{"compound": "beta-B2O3", "space_group": "Cmc21", "system": "temperature: 1200, phases: crystal", "method": "r2SCAN", "AIMD crystal volume at 1200 K [Å³ per atom]": 7.70}